At the r2SCAN level, Rh2AuS4 (space group Fd-3m) shows an E_form of -0.46 eV per atom.